1. gaseous WO(NH2)2⁺, doublet, cation of: diamidooxotungsten: ωB97X-D3(BJ) zero-point energy 1.504 eV, lowest harmonic wavenumber 60 cm-1, highest harmonic wavenumber 3599 cm-1
2. gaseous Y(iPr-fmd), name: (N,N'-diisopropylformamidinato)yttrium: ωB97X-D3(BJ) zero-point energy 5.902 eV
3. gaseous Pt(allyl)2⁻, doublet, rearranged, anion of: bis(allyl)platinum: ωB97X-D3(BJ) (remark: the ion is at best metastable) zero-point energy 3.891 eV
4. gaseous W(PF3)3, name: tris(trifluorophosphine)tungsten: ωB97X-D3(BJ) zero-point energy 0.901 eV
5. gaseous SiI(OMe)2⁻, singlet, anion of: iododimethoxosilicon: ωB97X-D3(BJ) zero-point energy 2.334 eV
6. gaseous AlCl(SMe), name: chloro(methanethiolato)aluminium: ωB97X-D3(BJ) zero-point energy 1.119 eV, lowest harmonic wavenumber 75 cm-1, highest harmonic wavenumber 3190 cm-1
7. gaseous Al(SH), name: (sulfanyl)aluminium: ωB97X-D3(BJ) zero-point energy 0.228 eV
8. gaseous SnH(NH2)⁻, doublet, anion of: amidohydridotin: ωB97X-D3(BJ) zero-point energy 0.793 eV, lowest harmonic wavenumber 216 cm-1, highest harmonic wavenumber 3605 cm-1
9. gaseous NbCl3, name: niobium trichloride: ωB97X-D3(BJ) zero-point energy 0.089 eV
10. gaseous InCl(OtBu)⁺, singlet, cation of: (tert-butoxo)chloroindium: ωB97X-D3(BJ) (remark: the ion is at best metastable) zero-point energy 3.454 eV
11. gaseous TaCl3Br, name: bromotrichlorotantalum: ωB97X-D3(BJ) zero-point energy 0.122 eV, lowest harmonic wavenumber 61 cm-1, highest harmonic wavenumber 417 cm-1
12. gaseous AlH2(NEtMe2), name: (ethyldimethylamine)dihydridoaluminium: ωB97X-D3(BJ) zero-point energy 4.514 eV
13. gaseous GaMe(NH2)2⁻, doublet, anion of: diamido(methyl)gallium: ωB97X-D3(BJ) (remark: the ion is at best metastable) zero-point energy 2.305 eV
14. gaseous CH2FCHF⁻, singlet, in loosely held pieces, anion of: 1,2-difluoroethyl radical: ωB97X-D3(BJ) zero-point energy 1.196 eV, lowest harmonic wavenumber 88 cm-1, highest harmonic wavenumber 3222 cm-1
15. gaseous RhO3, name: rhodium trioxide: ωB97X-D3(BJ) zero-point energy 0.189 eV
16. gaseous HfCp(NH2)⁻, doublet, anion of: amido(cyclopentadienyl)hafnium: ωB97X-D3(BJ) zero-point energy 2.862 eV
17. gaseous MgCpBr⁻, doublet, anion of: bromo(cyclopentadienyl)magnesium: ωB97X-D3(BJ) zero-point energy 2.284 eV
18. gaseous Ti(OtBu)⁻, triplet, anion of: (tert-butoxo)titanium: ωB97X-D3(BJ) zero-point energy 3.395 eV
19. gaseous TeCl4⁻, doublet, anion of: tellurium tetrachloride: ωB97X-D3(BJ) zero-point energy 0.102 eV, lowest harmonic wavenumber 43 cm-1, highest harmonic wavenumber 310 cm-1
20. gaseous MoMe, name: methylmolybdenum: ωB97X-D3(BJ) zero-point energy 0.925 eV, lowest harmonic wavenumber 514 cm-1, highest harmonic wavenumber 3090 cm-1
21. gaseous SiMe2(NH2)⁻, singlet, anion of: amidodimethylsilicon: ωB97X-D3(BJ) zero-point energy 2.654 eV
22. gaseous NEtMe2⁺, doublet, cation of: ethyldimethylamine: ωB97X-D3(BJ) zero-point energy 4.047 eV
23. gaseous c-C3F6O⁺, doublet, rearranged, cation of: hexafluoropropylene oxide: ωB97X-D3(BJ) zero-point energy 1.069 eV
24. gaseous Sb(vinyl)Cl2⁺, doublet, cation of: dichloro(vinyl)antimony: ωB97X-D3(BJ) zero-point energy 1.206 eV, lowest harmonic wavenumber 73 cm-1, highest harmonic wavenumber 3245 cm-1